Calculated properties

formula, case, method, remark, shortest W-N distance from the solute [Å], shortest W-Al distance from the solute [Å], Bader charge of the W solute [e], Hirshfeld magnetic moment of the W solute [μB], Voronoi volume of the W solute [Å³]
W substituting for Ru at the RuAl(110)/N-terminated TiN(111) coincidence interface, "most stable site, one solute atom per 1.64 nm², matched at 13:21 surface cells, rotated by 11.3°, TiN strained by 1.7% and -1.2%", r2SCAN meta-GGA, "an idealized interface, with no sites tried inside the TiN", 2.03, 2.62, 0.43, 0.00, 12.4